Computed values

Within r2SCAN+rVV10 with HSE06 band edges, the Pᵢ defect in rhombohedral K₄BeP₂ (#166) (remark: further charges may be stable) is found to have a number of singly occupied orbitals in the 0 charge state of 1.